Computed values

Zr at the Σ5 (210)[001] symmetric tilt grain boundary in fcc Cu, one solute atom per 0.86 nm² / PBEsol (remark: the same calculation in r2SCAN missed its lab check) / ΔE_seg for the most stable segregation site, bulk Cu substitutional reference (negative = attractive) -1.08 eV